Computed values

Within RPA@r2SCAN, NbAg$_3$ in Fm-3m is found to have a mixing energy relative to Nb and Ag in the Im-3m structure of 325.3 meV/atom. Within WC, NbAg in Pm-3m is found to have a mixing energy relative to Nb and Ag in the Im-3m structure of 486.9 meV/atom.